Calculations on NaZnAs (P4/nmm) with r2SCAN yield a vibrational Helmholtz energy A_vib at 50 K of 25 meV atom⁻¹, a vibrational Helmholtz energy A_vib at 100 K of 21 meV atom⁻¹, a vibrational Helmholtz energy A_vib at 200 K of -1 meV atom⁻¹, a vibrational Helmholtz energy A_vib at 298 K of -34 meV atom⁻¹, a vibrational Helmholtz energy A_vib at 600 K of -179 meV atom⁻¹ and a vibrational Helmholtz energy A_vib at 1000 K of -431 meV atom⁻¹.
Calculations on apatite Ca5(PO4)3F with r2SCAN yield a vibrational Helmholtz energy A_vib at 50 K of 81 meV atom⁻¹, a vibrational Helmholtz energy A_vib at 100 K of 80 meV atom⁻¹, a vibrational Helmholtz energy A_vib at 200 K of 71 meV atom⁻¹, a vibrational Helmholtz energy A_vib at 298 K of 55 meV atom⁻¹, a vibrational Helmholtz energy A_vib at 600 K of -26 meV atom⁻¹ and a vibrational Helmholtz energy A_vib at 1000 K of -186 meV atom⁻¹.
Calculations on SrAuScS3 (P2_1/m) with r2SCAN yield a vibrational Helmholtz energy A_vib at 50 K of 33 meV atom⁻¹, a vibrational Helmholtz energy A_vib at 100 K of 29 meV atom⁻¹, a vibrational Helmholtz energy A_vib at 200 K of 11 meV atom⁻¹, a vibrational Helmholtz energy A_vib at 298 K of -18 meV atom⁻¹, a vibrational Helmholtz energy A_vib at 600 K of -150 meV atom⁻¹ and a vibrational Helmholtz energy A_vib at 1000 K of -383 meV atom⁻¹.
Calculations on A15 V3Ir (Pm-3n) with r2SCAN yield a vibrational Helmholtz energy A_vib at 50 K of 41 meV atom⁻¹, a vibrational Helmholtz energy A_vib at 100 K of 39 meV atom⁻¹, a vibrational Helmholtz energy A_vib at 200 K of 27 meV atom⁻¹, a vibrational Helmholtz energy A_vib at 298 K of 4 meV atom⁻¹, a vibrational Helmholtz energy A_vib at 600 K of -106 meV atom⁻¹ and a vibrational Helmholtz energy A_vib at 1000 K of -311 meV atom⁻¹.
Calculations on Mg3Ni2Ga (Fd-3m) with r2SCAN yield a vibrational Helmholtz energy A_vib at 50 K of 37 meV atom⁻¹, a vibrational Helmholtz energy A_vib at 100 K of 34 meV atom⁻¹, a vibrational Helmholtz energy A_vib at 200 K of 20 meV atom⁻¹, a vibrational Helmholtz energy A_vib at 298 K of -5 meV atom⁻¹, a vibrational Helmholtz energy A_vib at 600 K of -123 meV atom⁻¹ and a vibrational Helmholtz energy A_vib at 1000 K of -338 meV atom⁻¹.
Calculations on C10H12O14Y2 (P-1) with r²SCAN+rVV10 yield a vibrational Helmholtz energy A_vib at 50 K of 178 meV atom⁻¹, a vibrational Helmholtz energy A_vib at 100 K of 177 meV atom⁻¹, a vibrational Helmholtz energy A_vib at 200 K of 170 meV atom⁻¹, a vibrational Helmholtz energy A_vib at 298 K of 160 meV atom⁻¹, a vibrational Helmholtz energy A_vib at 600 K of 103 meV atom⁻¹ and a vibrational Helmholtz energy A_vib at 1000 K of -13 meV atom⁻¹.
Calculations on CrBr2 (C2/m) with r²SCAN+U+rVV10 yield a vibrational Helmholtz energy A_vib at 50 K of 24 meV atom⁻¹, a vibrational Helmholtz energy A_vib at 100 K of 17 meV atom⁻¹, a vibrational Helmholtz energy A_vib at 200 K of -8 meV atom⁻¹, a vibrational Helmholtz energy A_vib at 298 K of -45 meV atom⁻¹, a vibrational Helmholtz energy A_vib at 600 K of -202 meV atom⁻¹ and a vibrational Helmholtz energy A_vib at 1000 K of -469 meV atom⁻¹.
With r2SCAN, we obtain for K2TcF6 (P-3m1) a vibrational Helmholtz energy A_vib at 50 K of 45 meV atom⁻¹, a vibrational Helmholtz energy A_vib at 100 K of 42 meV atom⁻¹, a vibrational Helmholtz energy A_vib at 200 K of 25 meV atom⁻¹, a vibrational Helmholtz energy A_vib at 298 K of -1 meV atom⁻¹, a vibrational Helmholtz energy A_vib at 600 K of -120 meV atom⁻¹ and a vibrational Helmholtz energy A_vib at 1000 K of -336 meV atom⁻¹.
Calculations on Zr(PO4)F (C2/c) with r2SCAN yield a vibrational Helmholtz energy A_vib at 50 K of 85 meV atom⁻¹, a vibrational Helmholtz energy A_vib at 100 K of 83 meV atom⁻¹, a vibrational Helmholtz energy A_vib at 200 K of 74 meV atom⁻¹, a vibrational Helmholtz energy A_vib at 298 K of 59 meV atom⁻¹, a vibrational Helmholtz energy A_vib at 600 K of -21 meV atom⁻¹ and a vibrational Helmholtz energy A_vib at 1000 K of -178 meV atom⁻¹.
Calculations on Ni2VO3(PO4) (Cm) with r²SCAN+U yield a vibrational Helmholtz energy A_vib at 50 K of 82 meV atom⁻¹, a vibrational Helmholtz energy A_vib at 100 K of 81 meV atom⁻¹, a vibrational Helmholtz energy A_vib at 200 K of 73 meV atom⁻¹, a vibrational Helmholtz energy A_vib at 298 K of 58 meV atom⁻¹, a vibrational Helmholtz energy A_vib at 600 K of -19 meV atom⁻¹ and a vibrational Helmholtz energy A_vib at 1000 K of -175 meV atom⁻¹.
With r²SCAN+rVV10, we obtain for CuAu-ordered CuAlSe2 (P-4m2) a vibrational Helmholtz energy A_vib at 50 K of 31 meV atom⁻¹, a vibrational Helmholtz energy A_vib at 100 K of 26 meV atom⁻¹, a vibrational Helmholtz energy A_vib at 200 K of 5 meV atom⁻¹, a vibrational Helmholtz energy A_vib at 298 K of -27 meV atom⁻¹, a vibrational Helmholtz energy A_vib at 600 K of -168 meV atom⁻¹ and a vibrational Helmholtz energy A_vib at 1000 K of -414 meV atom⁻¹.
Calculations on Zn2TiO4 (Fd-3m) with r2SCAN yield a vibrational Helmholtz energy A_vib at 50 K of 63 meV atom⁻¹, a vibrational Helmholtz energy A_vib at 100 K of 62 meV atom⁻¹, a vibrational Helmholtz energy A_vib at 200 K of 53 meV atom⁻¹, a vibrational Helmholtz energy A_vib at 298 K of 36 meV atom⁻¹, a vibrational Helmholtz energy A_vib at 600 K of -52 meV atom⁻¹ and a vibrational Helmholtz energy A_vib at 1000 K of -224 meV atom⁻¹.
With r²SCAN+rVV10, we obtain for Mo2TeSe3 (P3m1) a vibrational Helmholtz energy A_vib at 50 K of 35 meV atom⁻¹, a vibrational Helmholtz energy A_vib at 100 K of 32 meV atom⁻¹, a vibrational Helmholtz energy A_vib at 200 K of 16 meV atom⁻¹, a vibrational Helmholtz energy A_vib at 298 K of -11 meV atom⁻¹, a vibrational Helmholtz energy A_vib at 600 K of -135 meV atom⁻¹ and a vibrational Helmholtz energy A_vib at 1000 K of -358 meV atom⁻¹.
Calculations on Co(C2H8N2)(C2O4) (P-1) with r²SCAN+rVV10 yield a vibrational Helmholtz energy A_vib at 50 K of 207 meV atom⁻¹, a vibrational Helmholtz energy A_vib at 100 K of 206 meV atom⁻¹, a vibrational Helmholtz energy A_vib at 200 K of 200 meV atom⁻¹, a vibrational Helmholtz energy A_vib at 298 K of 191 meV atom⁻¹, a vibrational Helmholtz energy A_vib at 600 K of 143 meV atom⁻¹ and a vibrational Helmholtz energy A_vib at 1000 K of 41 meV atom⁻¹.
Calculations on BaLaAgSe2S (Cmcm) with r²SCAN+rVV10 yield a vibrational Helmholtz energy A_vib at 50 K of 22 meV atom⁻¹, a vibrational Helmholtz energy A_vib at 100 K of 16 meV atom⁻¹, a vibrational Helmholtz energy A_vib at 200 K of -10 meV atom⁻¹, a vibrational Helmholtz energy A_vib at 298 K of -47 meV atom⁻¹, a vibrational Helmholtz energy A_vib at 600 K of -205 meV atom⁻¹ and a vibrational Helmholtz energy A_vib at 1000 K of -474 meV atom⁻¹.
Calculations on moganite (SiO2) (C2/c) with r2SCAN yield a vibrational Helmholtz energy A_vib at 50 K of 105 meV atom⁻¹, a vibrational Helmholtz energy A_vib at 100 K of 104 meV atom⁻¹, a vibrational Helmholtz energy A_vib at 200 K of 98 meV atom⁻¹, a vibrational Helmholtz energy A_vib at 298 K of 87 meV atom⁻¹, a vibrational Helmholtz energy A_vib at 600 K of 23 meV atom⁻¹ and a vibrational Helmholtz energy A_vib at 1000 K of -111 meV atom⁻¹.
Calculations on SrLa2SnO6 (R-3) with r2SCAN yield a vibrational Helmholtz energy A_vib at 50 K of 52 meV atom⁻¹, a vibrational Helmholtz energy A_vib at 100 K of 50 meV atom⁻¹, a vibrational Helmholtz energy A_vib at 200 K of 37 meV atom⁻¹, a vibrational Helmholtz energy A_vib at 298 K of 16 meV atom⁻¹, a vibrational Helmholtz energy A_vib at 600 K of -88 meV atom⁻¹ and a vibrational Helmholtz energy A_vib at 1000 K of -283 meV atom⁻¹.
With r²SCAN+rVV10, we obtain for CsI2Br (Pnma) a vibrational Helmholtz energy A_vib at 50 K of 10 meV atom⁻¹, a vibrational Helmholtz energy A_vib at 100 K of -2 meV atom⁻¹, a vibrational Helmholtz energy A_vib at 200 K of -42 meV atom⁻¹, a vibrational Helmholtz energy A_vib at 298 K of -94 meV atom⁻¹, a vibrational Helmholtz energy A_vib at 600 K of -298 meV atom⁻¹ and a vibrational Helmholtz energy A_vib at 1000 K of -629 meV atom⁻¹.
Calculations on PaCl5 (C2/c) with r²SCAN+rVV10 yield a vibrational Helmholtz energy A_vib at 50 K of 28 meV atom⁻¹, a vibrational Helmholtz energy A_vib at 100 K of 21 meV atom⁻¹, a vibrational Helmholtz energy A_vib at 200 K of -5 meV atom⁻¹, a vibrational Helmholtz energy A_vib at 298 K of -41 meV atom⁻¹, a vibrational Helmholtz energy A_vib at 600 K of -195 meV atom⁻¹ and a vibrational Helmholtz energy A_vib at 1000 K of -458 meV atom⁻¹.
With r²SCAN+rVV10, we obtain for AgMg2AlSe4 (I-42m) a vibrational Helmholtz energy A_vib at 50 K of 33 meV atom⁻¹, a vibrational Helmholtz energy A_vib at 100 K of 28 meV atom⁻¹, a vibrational Helmholtz energy A_vib at 200 K of 7 meV atom⁻¹, a vibrational Helmholtz energy A_vib at 298 K of -24 meV atom⁻¹, a vibrational Helmholtz energy A_vib at 600 K of -162 meV atom⁻¹ and a vibrational Helmholtz energy A_vib at 1000 K of -404 meV atom⁻¹.
With r2SCAN, we obtain for ReAlGe (I4mm) a vibrational Helmholtz energy A_vib at 50 K of 42 meV atom⁻¹, a vibrational Helmholtz energy A_vib at 100 K of 40 meV atom⁻¹, a vibrational Helmholtz energy A_vib at 200 K of 28 meV atom⁻¹, a vibrational Helmholtz energy A_vib at 298 K of 5 meV atom⁻¹, a vibrational Helmholtz energy A_vib at 600 K of -105 meV atom⁻¹ and a vibrational Helmholtz energy A_vib at 1000 K of -309 meV atom⁻¹.
Calculations on RuAsTe (P21/c) with r2SCAN yield a vibrational Helmholtz energy A_vib at 50 K of 35 meV atom⁻¹, a vibrational Helmholtz energy A_vib at 100 K of 33 meV atom⁻¹, a vibrational Helmholtz energy A_vib at 200 K of 17 meV atom⁻¹, a vibrational Helmholtz energy A_vib at 298 K of -9 meV atom⁻¹, a vibrational Helmholtz energy A_vib at 600 K of -130 meV atom⁻¹ and a vibrational Helmholtz energy A_vib at 1000 K of -351 meV atom⁻¹.
Calculations on Cu3PS4 (Pmn2_1) with r2SCAN yield a vibrational Helmholtz energy A_vib at 50 K of 42 meV atom⁻¹, a vibrational Helmholtz energy A_vib at 100 K of 39 meV atom⁻¹, a vibrational Helmholtz energy A_vib at 200 K of 24 meV atom⁻¹, a vibrational Helmholtz energy A_vib at 298 K of -1 meV atom⁻¹, a vibrational Helmholtz energy A_vib at 600 K of -118 meV atom⁻¹ and a vibrational Helmholtz energy A_vib at 1000 K of -332 meV atom⁻¹.
Calculations on LuY15O24 (C2) with r2SCAN yield a vibrational Helmholtz energy A_vib at 50 K of 59 meV atom⁻¹, a vibrational Helmholtz energy A_vib at 100 K of 58 meV atom⁻¹, a vibrational Helmholtz energy A_vib at 200 K of 49 meV atom⁻¹, a vibrational Helmholtz energy A_vib at 298 K of 33 meV atom⁻¹, a vibrational Helmholtz energy A_vib at 600 K of -56 meV atom⁻¹ and a vibrational Helmholtz energy A_vib at 1000 K of -230 meV atom⁻¹.
Calculations on SrMg2Pt (Cmcm) with r2SCAN yield a vibrational Helmholtz energy A_vib at 50 K of 27 meV atom⁻¹, a vibrational Helmholtz energy A_vib at 100 K of 21 meV atom⁻¹, a vibrational Helmholtz energy A_vib at 200 K of -1 meV atom⁻¹, a vibrational Helmholtz energy A_vib at 298 K of -35 meV atom⁻¹, a vibrational Helmholtz energy A_vib at 600 K of -183 meV atom⁻¹ and a vibrational Helmholtz energy A_vib at 1000 K of -437 meV atom⁻¹.
Calculations on Mg4V2O9 (P-3c1) with r2SCAN yield a vibrational Helmholtz energy A_vib at 50 K of 75 meV atom⁻¹, a vibrational Helmholtz energy A_vib at 100 K of 75 meV atom⁻¹, a vibrational Helmholtz energy A_vib at 200 K of 69 meV atom⁻¹, a vibrational Helmholtz energy A_vib at 298 K of 56 meV atom⁻¹, a vibrational Helmholtz energy A_vib at 600 K of -16 meV atom⁻¹ and a vibrational Helmholtz energy A_vib at 1000 K of -166 meV atom⁻¹.
With r²SCAN+rVV10, we obtain for Na6SnCl8 (Fm-3m) a vibrational Helmholtz energy A_vib at 50 K of 25 meV atom⁻¹, a vibrational Helmholtz energy A_vib at 100 K of 21 meV atom⁻¹, a vibrational Helmholtz energy A_vib at 200 K of -1 meV atom⁻¹, a vibrational Helmholtz energy A_vib at 298 K of -35 meV atom⁻¹, a vibrational Helmholtz energy A_vib at 600 K of -180 meV atom⁻¹ and a vibrational Helmholtz energy A_vib at 1000 K of -434 meV atom⁻¹.
Calculations on La4NS3Cl3 (P63mc) with r2SCAN yield a vibrational Helmholtz energy A_vib at 50 K of 32 meV atom⁻¹, a vibrational Helmholtz energy A_vib at 100 K of 28 meV atom⁻¹, a vibrational Helmholtz energy A_vib at 200 K of 7 meV atom⁻¹, a vibrational Helmholtz energy A_vib at 298 K of -24 meV atom⁻¹, a vibrational Helmholtz energy A_vib at 600 K of -161 meV atom⁻¹ and a vibrational Helmholtz energy A_vib at 1000 K of -402 meV atom⁻¹.
Calculations on Cd2Sn2AsP3 (C2) with r²SCAN+rVV10 yield a vibrational Helmholtz energy A_vib at 50 K of 34 meV atom⁻¹, a vibrational Helmholtz energy A_vib at 100 K of 29 meV atom⁻¹, a vibrational Helmholtz energy A_vib at 200 K of 8 meV atom⁻¹, a vibrational Helmholtz energy A_vib at 298 K of -22 meV atom⁻¹, a vibrational Helmholtz energy A_vib at 600 K of -159 meV atom⁻¹ and a vibrational Helmholtz energy A_vib at 1000 K of -399 meV atom⁻¹.
With r2SCAN, we obtain for MAB phase Mn2AlB2 a vibrational Helmholtz energy A_vib at 50 K of 74 meV atom⁻¹, a vibrational Helmholtz energy A_vib at 100 K of 73 meV atom⁻¹, a vibrational Helmholtz energy A_vib at 200 K of 67 meV atom⁻¹, a vibrational Helmholtz energy A_vib at 298 K of 54 meV atom⁻¹, a vibrational Helmholtz energy A_vib at 600 K of -21 meV atom⁻¹ and a vibrational Helmholtz energy A_vib at 1000 K of -174 meV atom⁻¹.
With r2SCAN, we obtain for IrWO6 (P21/c) a vibrational Helmholtz energy A_vib at 50 K of 73 meV atom⁻¹, a vibrational Helmholtz energy A_vib at 100 K of 71 meV atom⁻¹, a vibrational Helmholtz energy A_vib at 200 K of 63 meV atom⁻¹, a vibrational Helmholtz energy A_vib at 298 K of 48 meV atom⁻¹, a vibrational Helmholtz energy A_vib at 600 K of -33 meV atom⁻¹ and a vibrational Helmholtz energy A_vib at 1000 K of -196 meV atom⁻¹.
Calculations on C6H8CdN10O2 (Fdd2) with r²SCAN+rVV10 yield a vibrational Helmholtz energy A_vib at 50 K of 184 meV atom⁻¹, a vibrational Helmholtz energy A_vib at 100 K of 183 meV atom⁻¹, a vibrational Helmholtz energy A_vib at 200 K of 176 meV atom⁻¹, a vibrational Helmholtz energy A_vib at 298 K of 165 meV atom⁻¹, a vibrational Helmholtz energy A_vib at 600 K of 109 meV atom⁻¹ and a vibrational Helmholtz energy A_vib at 1000 K of -3 meV atom⁻¹.